First-principles data

Task: estimate the r2SCAN result for BiMnIn2S6 [P-1].
Answer: vibrational free energy (50 K) 33 meV/atom, vibrational free energy (100 K) 28 meV/atom, vibrational free energy (200 K) 7 meV/atom, vibrational free energy (298 K) -23 meV/atom, vibrational free energy (600 K) -160 meV/atom and vibrational free energy (1000 K) -401 meV/atom

Q: What does r2SCAN+rVV10 give for Ag2MgSnSe4 [I-4, No. 82]?
A: The vibrational free energy (50 K) is 24 meV/atom, the vibrational free energy (100 K) is 16 meV/atom, the vibrational free energy (200 K) is -11 meV/atom, the vibrational free energy (298 K) is -50 meV/atom, the vibrational free energy (600 K) is -212 meV/atom and the vibrational free energy (1000 K) is -486 meV/atom.

Q: What does r2SCAN+rVV10 give for Ag2BeSnSe4 [I-4]?
A: The vibrational free energy (50 K) is 29 meV/atom, the vibrational free energy (100 K) is 23 meV/atom, the vibrational free energy (200 K) is -2 meV/atom, the vibrational free energy (298 K) is -37 meV/atom, the vibrational free energy (600 K) is -189 meV/atom and the vibrational free energy (1000 K) is -448 meV/atom.

Task: estimate the r2SCAN result for Y3In5O12 [Ia-3d, No. 230].
Answer: vibrational free energy (50 K) 58 meV/atom, vibrational free energy (100 K) 56 meV/atom, vibrational free energy (200 K) 45 meV/atom, vibrational free energy (298 K) 25 meV/atom, vibrational free energy (600 K) -72 meV/atom and vibrational free energy (1000 K) -258 meV/atom

Q: What does r2SCAN give for half-Heusler zirconium nickel stannide?
A: The vibrational free energy (50 K) is 32 meV/atom, the vibrational free energy (100 K) is 29 meV/atom, the vibrational free energy (200 K) is 13 meV/atom, the vibrational free energy (298 K) is -15 meV/atom, the vibrational free energy (600 K) is -142 meV/atom and the vibrational free energy (1000 K) is -369 meV/atom.

Q: What does r2SCAN+rVV10 give for chromium phosphorus tetrasulfide [P-1, No. 2]?
A: The vibrational free energy (50 K) is 51 meV/atom, the vibrational free energy (100 K) is 49 meV/atom, the vibrational free energy (200 K) is 36 meV/atom, the vibrational free energy (298 K) is 15 meV/atom, the vibrational free energy (600 K) is -90 meV/atom and the vibrational free energy (1000 K) is -286 meV/atom.

Task: estimate the r2SCAN result for SrPtGe3 [I4mm, No. 107].
Answer: vibrational free energy (50 K) 24 meV/atom, vibrational free energy (100 K) 19 meV/atom, vibrational free energy (200 K) -4 meV/atom, vibrational free energy (298 K) -39 meV/atom, vibrational free energy (600 K) -188 meV/atom and vibrational free energy (1000 K) -447 meV/atom

Q: What does r2SCAN+rVV10 give for BaY2S4 [Cmcm, No. 63]?
A: The vibrational free energy (50 K) is 33 meV/atom, the vibrational free energy (100 K) is 30 meV/atom, the vibrational free energy (200 K) is 12 meV/atom, the vibrational free energy (298 K) is -17 meV/atom, the vibrational free energy (600 K) is -146 meV/atom and the vibrational free energy (1000 K) is -377 meV/atom.

Q: What does r2SCAN+rVV10 give for MnAsSe4 [C2/m, No. 12]?
A: The vibrational free energy (50 K) is 28 meV/atom, the vibrational free energy (100 K) is 24 meV/atom, the vibrational free energy (200 K) is 4 meV/atom, the vibrational free energy (298 K) is -28 meV/atom, the vibrational free energy (600 K) is -168 meV/atom and the vibrational free energy (1000 K) is -413 meV/atom.

Task: estimate the r2SCAN+U result for ScCrV2O6 [P1, No. 1].
Answer: vibrational free energy (50 K) 72 meV/atom, vibrational free energy (100 K) 72 meV/atom, vibrational free energy (200 K) 66 meV/atom, vibrational free energy (298 K) 54 meV/atom, vibrational free energy (600 K) -19 meV/atom and vibrational free energy (1000 K) -170 meV/atom

Q: What does r2SCAN give for ZnAlCrS4 [Imma]?
A: The vibrational free energy (50 K) is 48 meV/atom, the vibrational free energy (100 K) is 46 meV/atom, the vibrational free energy (200 K) is 35 meV/atom, the vibrational free energy (298 K) is 15 meV/atom, the vibrational free energy (600 K) is -87 meV/atom and the vibrational free energy (1000 K) is -279 meV/atom.

Q: What does r2SCAN give for monoclinic palladium diselenide?
A: The vibrational free energy (50 K) is 28 meV/atom, the vibrational free energy (100 K) is 23 meV/atom, the vibrational free energy (200 K) is 2 meV/atom, the vibrational free energy (298 K) is -29 meV/atom, the vibrational free energy (600 K) is -171 meV/atom and the vibrational free energy (1000 K) is -418 meV/atom.

Q: What does r2SCAN give for Cu2MgSiSeS3 [Cm, No. 8]?
A: The vibrational free energy (50 K) is 42 meV/atom, the vibrational free energy (100 K) is 39 meV/atom, the vibrational free energy (200 K) is 23 meV/atom, the vibrational free energy (298 K) is -2 meV/atom, the vibrational free energy (600 K) is -121 meV/atom and the vibrational free energy (1000 K) is -337 meV/atom.

Task: estimate the r2SCAN result for NaEuGeO4 [Pnma, No. 62].
Answer: vibrational free energy (50 K) 61 meV/atom, vibrational free energy (100 K) 59 meV/atom, vibrational free energy (200 K) 48 meV/atom, vibrational free energy (298 K) 29 meV/atom, vibrational free energy (600 K) -66 meV/atom and vibrational free energy (1000 K) -248 meV/atom

Task: estimate the r2SCAN result for LaCuHf2N4 [Cmcm].
Answer: vibrational free energy (50 K) 57 meV/atom, vibrational free energy (100 K) 55 meV/atom, vibrational free energy (200 K) 43 meV/atom, vibrational free energy (298 K) 23 meV/atom, vibrational free energy (600 K) -76 meV/atom and vibrational free energy (1000 K) -263 meV/atom

Q: What does r2SCAN give for Gd2MoO6 [C2/c, No. 15]?
A: The vibrational free energy (50 K) is 64 meV/atom, the vibrational free energy (100 K) is 62 meV/atom, the vibrational free energy (200 K) is 52 meV/atom, the vibrational free energy (298 K) is 33 meV/atom, the vibrational free energy (600 K) is -59 meV/atom and the vibrational free energy (1000 K) is -238 meV/atom.

Task: estimate the r2SCAN result for Ag3TiF7 [R3m, No. 160].
Answer: vibrational free energy (50 K) 43 meV/atom, vibrational free energy (100 K) 40 meV/atom, vibrational free energy (200 K) 23 meV/atom, vibrational free energy (298 K) -4 meV/atom, vibrational free energy (600 K) -124 meV/atom and vibrational free energy (1000 K) -342 meV/atom

Q: What does r2SCAN+rVV10 give for SrLaAgS3 [Pnma, No. 62]?
A: The vibrational free energy (50 K) is 29 meV/atom, the vibrational free energy (100 K) is 24 meV/atom, the vibrational free energy (200 K) is 3 meV/atom, the vibrational free energy (298 K) is -29 meV/atom, the vibrational free energy (600 K) is -171 meV/atom and the vibrational free energy (1000 K) is -418 meV/atom.

Q: What does r2SCAN give for Mg2ScNbO6 [R3, No. 146]?
A: The vibrational free energy (50 K) is 71 meV/atom, the vibrational free energy (100 K) is 71 meV/atom, the vibrational free energy (200 K) is 64 meV/atom, the vibrational free energy (298 K) is 52 meV/atom, the vibrational free energy (600 K) is -23 meV/atom and the vibrational free energy (1000 K) is -178 meV/atom.

Q: What does r2SCAN give for disodium disilicate [Pbcn, No. 60]?
A: The vibrational free energy (50 K) is 85 meV/atom, the vibrational free energy (100 K) is 84 meV/atom, the vibrational free energy (200 K) is 75 meV/atom, the vibrational free energy (298 K) is 60 meV/atom, the vibrational free energy (600 K) is -18 meV/atom and the vibrational free energy (1000 K) is -174 meV/atom.

Q: What does r2SCAN+rVV10 give for Sr3MnAs3 [Pnma, No. 62]?
A: The vibrational free energy (50 K) is 23 meV/atom, the vibrational free energy (100 K) is 17 meV/atom, the vibrational free energy (200 K) is -7 meV/atom, the vibrational free energy (298 K) is -43 meV/atom, the vibrational free energy (600 K) is -197 meV/atom and the vibrational free energy (1000 K) is -460 meV/atom.

Q: What does r2SCAN give for CrOSe [C2/m, No. 12]?
A: The vibrational free energy (50 K) is 52 meV/atom, the vibrational free energy (100 K) is 50 meV/atom, the vibrational free energy (200 K) is 39 meV/atom, the vibrational free energy (298 K) is 19 meV/atom, the vibrational free energy (600 K) is -81 meV/atom and the vibrational free energy (1000 K) is -270 meV/atom.

Task: estimate the r2SCAN result for RbZn2(HPO4)(PO4) [P-1, No. 2].
Answer: vibrational free energy (50 K) 97 meV/atom, vibrational free energy (100 K) 95 meV/atom, vibrational free energy (200 K) 84 meV/atom, vibrational free energy (298 K) 66 meV/atom, vibrational free energy (600 K) -20 meV/atom and vibrational free energy (1000 K) -184 meV/atom

Task: estimate the r2SCAN+rVV10 result for Ra2MgCl6 [P2_1/c, No. 14].
Answer: vibrational free energy (50 K) 26 meV/atom, vibrational free energy (100 K) 20 meV/atom, vibrational free energy (200 K) -4 meV/atom, vibrational free energy (298 K) -40 meV/atom, vibrational free energy (600 K) -191 meV/atom and vibrational free energy (1000 K) -452 meV/atom

Q: What does r2SCAN+U give for BaCaFeF7 [P2/c, No. 13]?
A: The vibrational free energy (50 K) is 46 meV/atom, the vibrational free energy (100 K) is 44 meV/atom, the vibrational free energy (200 K) is 30 meV/atom, the vibrational free energy (298 K) is 7 meV/atom, the vibrational free energy (600 K) is -104 meV/atom and the vibrational free energy (1000 K) is -309 meV/atom.

Q: What does r2SCAN give for Sr3In(BO3)3 [R-3, No. 148]?
A: The vibrational free energy (50 K) is 87 meV/atom, the vibrational free energy (100 K) is 85 meV/atom, the vibrational free energy (200 K) is 76 meV/atom, the vibrational free energy (298 K) is 59 meV/atom, the vibrational free energy (600 K) is -23 meV/atom and the vibrational free energy (1000 K) is -185 meV/atom.

Task: estimate the r2SCAN+rVV10 result for In2Se2S [I4_1md, No. 109].
Answer: vibrational free energy (50 K) 26 meV/atom, vibrational free energy (100 K) 19 meV/atom, vibrational free energy (200 K) -7 meV/atom, vibrational free energy (298 K) -43 meV/atom, vibrational free energy (600 K) -199 meV/atom and vibrational free energy (1000 K) -465 meV/atom

Q: What does r2SCAN+rVV10 give for In6Se3S2 [R-3m, No. 166]?
A: The vibrational free energy (50 K) is 19 meV/atom, the vibrational free energy (100 K) is 11 meV/atom, the vibrational free energy (200 K) is -18 meV/atom, the vibrational free energy (298 K) is -59 meV/atom, the vibrational free energy (600 K) is -228 meV/atom and the vibrational free energy (1000 K) is -513 meV/atom.

Task: estimate the r2SCAN+rVV10 result for C10H16O4S2 [P-1, No. 2].
Answer: vibrational free energy (50 K) 220 meV/atom, vibrational free energy (100 K) 219 meV/atom, vibrational free energy (200 K) 213 meV/atom, vibrational free energy (298 K) 204 meV/atom, vibrational free energy (600 K) 159 meV/atom and vibrational free energy (1000 K) 64 meV/atom

Task: estimate the r2SCAN result for full-Heusler ScPd2Sn.
Answer: vibrational free energy (50 K) 22 meV/atom, vibrational free energy (100 K) 15 meV/atom, vibrational free energy (200 K) -11 meV/atom, vibrational free energy (298 K) -49 meV/atom, vibrational free energy (600 K) -209 meV/atom and vibrational free energy (1000 K) -482 meV/atom

Q: What does r2SCAN give for BiGaRuO6 [P4_2nm, No. 102]?
A: The vibrational free energy (50 K) is 67 meV/atom, the vibrational free energy (100 K) is 66 meV/atom, the vibrational free energy (200 K) is 57 meV/atom, the vibrational free energy (298 K) is 42 meV/atom, the vibrational free energy (600 K) is -42 meV/atom and the vibrational free energy (1000 K) is -208 meV/atom.

Task: estimate the r2SCAN result for Sc2InS4 [Fd-3m].
Answer: vibrational free energy (50 K) 37 meV/atom, vibrational free energy (100 K) 34 meV/atom, vibrational free energy (200 K) 18 meV/atom, vibrational free energy (298 K) -7 meV/atom, vibrational free energy (600 K) -129 meV/atom and vibrational free energy (1000 K) -349 meV/atom